DFT results

| Formula | Symmetry | System | Functional | E_vac − EF [eV] | lab value |
|---|---|---|---|---|---|
| NiVF(11-20) slab | R3m | 3.9-Å-thick slab | GGA-PBE | 4.09 | - |
| orthorhombic PtSi(100) slab | - | 8.5-Å-thick slab | GGA-PBE | 4.93 | PtSi (Pnma): work function 5.4 eV (300 K) |
| WSiC2(010) slab | Pmn21 | 19.9-Å-thick slab | r²SCAN | 4.73 | - |
| CaZrSi2 | Amm2 | (010) surface, 10.2 Å film | GGA-PBE | 3.59 | - |
| Sn2TaS5Se | Cm | two-dimensional (2D) nanosheet, layer count 1 | PBE+D3(BJ) | 5.74 | - |
| Ag3Sn | - | (100) film, about 7 Å thick | LDA | 4.73 | - |
| ordered Mg0.25Cd0.25Zn0.5O(010) slab | Amm2 | 3.9-Å-thick slab | r²SCAN | 5.79 | - |
| rock-salt InN | Fm-3m | (110) surface, 6.6 Å film | GGA-PBEsol | 4.58 | - |